DFT results

- Bi2O2Te (100) surface (I4/mmm, #139), d_slab = 7.9 Å: DFT-LDA surface energy 0.67 J/m2
- InN (110) surface (F-43m, #216), d_slab = 3.6 Å: DFT (PBE) ionization potential 5.45 eV
- tetragonal scheelite BiO4V: r2SCAN meta-GGA lattice constant a 5.130 Å, lattice constant c 11.62 Å [experimental value: a = 5.147, c = 11.722 Å (tetragonal scheelite type)]
- tetrataenite (FeNi), (110) slab, d_slab = 8.7 Å: DFT (PBEsol) mean distance to the nearest neighbour 2.442 Å, distance between the film's outermost nuclei 6.974 Å, shortest distance between two atoms 2.426 Å